DFT results

formula	space group	theory	d for like polarisations at 1550 nm in the best direction [pm/V]	powder's d at 1550 nm [pm/V]	phase-matched d²/n³ at 1550 nm [pm²/V²]	largest phase-matched effective d at 1550 nm [pm/V]
KGaTe2	I-42d	at 1550 nm, r2SCAN carried to HSE06's gap by Miller's rule	40.84	29.89	0.00	0.00